DFT results

ordered BeCd0.5Zn0.5Te2 (I-4) by r2SCAN+D4 -> computed smallest direct gap 2.411 eV
NaMgAsO4 (I-4), at 20 GPa by optB86b-vdW -> computed smallest direct gap 3.644 eV
ordered PbS0.8Te0.2 (R-3m), -1% biaxial strain in the (11-20) plane by HSE06 -> computed smallest direct gap 0.838 eV, energy relative to the unstrained cell 1.804 meV/atom, mean in-plane stress, positive in tension -1.046 GPa
ordered Mg0.25Cd0.75S0.25Se0.75 (R3m), -1% biaxial strain in the (0001) plane by DD-RSH-CAM -> computed smallest direct gap 2.331 eV